Calculated properties

orthorhombic ordered Mg0.4Zn0.6S0.8Se0.2 (space group Imm2), neutral missing sulfur atom (site 4 of 4), 30-atom supercell, referenced to the pure elements
functional: GGA-PBEsol
E_form: 3.71 eV